{"formula": "bixbyite In2O3", "sg": "#206", "case": "substitutional vanadium impurity at the In site, charge 0, spin 1, on the In site with 6 O at a mean 2.19 Å, about C2 symmetry, nucleus: In with 6 O at 2.14 to 2.23 Å, 3.33 Å from the atom with the most spin, mean of 2 alike", "xc": "HSE06", "remark": "the sign means little, as η is near 1", "¹¹⁵In nuclear quadrupole coupling constant [MHz]": 96.0, "ηQ": 0.93}